- 4H-SiC, Pt in an interstitial position (Ptᵢ), 4H polytype, charge -1, spin 1/2, about C1 symmetry, nucleus: Pt with 3 C at 2.01 to 2.30 Å and 5 Si at 2.13 to 2.60 Å, part of the defect, 2.13 Å from the atom with the most spin: HSE06 hybrid DFT (remark: transition-metal guests' couplings missed their lab check) ¹⁹⁵Pt isotropic hyperfine constant -24.7 MHz, axial hyperfine parameter b for platinum-195 (defined by A∥ = a + 2b) 19.0 MHz